Simulation summary

1. bare TiN(100), full inhibitor layer of chlorotrimethylsilane (bound by SiMe3Cl → SiC3H9* + Cl*), 1.78 nm² cell, 2.2 molecules per nm²: optB88-vdW//r²SCAN+rVV10 (remark: r2SCAN+rVV10 missed its lab check on layers' densities and losses; its electronic state is in doubt) average energy change of the reaction per molecule -0.76 eV, reaction energy of re-inserting the least stable molecule into the layer -0.59 eV